DFT results

m-HfO<sub>2</sub>, Ba<sub>Hf</sub>–Sn<sub>Hf</sub> by hybrid DFT (HSE06) (remark: the host may rearrange around Ba_Hf–Sn_Hf(+1); a lower state of Ba_Hf–Sn_Hf(+1) may be missing; the host may rearrange around Ba_Hf(+1); a lower state of Ba_Hf(+1) may be missing) → binding energy (positive if they attract) (Ba_Hf(+1) + Sn_Hf(0) → Ba_Hf–Sn_Hf(+1)) 0.60 eV